Formula, Symmetry, Method, Result
CsLuSe2, P63/mmc, HSEsol, net magnetization 0.00 μB per atom
Na3MnFe2O6, P-1, r²SCAN+U, net magnetization 0.50 μB per atom
Fe3O4, C2/m, r²SCAN+U, theoretical E_gap 0.60 eV
Li9Ge2, P-1, r²SCAN, mean atomic volume 15.8 Å^3/atom